Computed values

[r²SCAN+U] VAs2O6 [P1]: mean atomic volume = 10.2 Å³/atom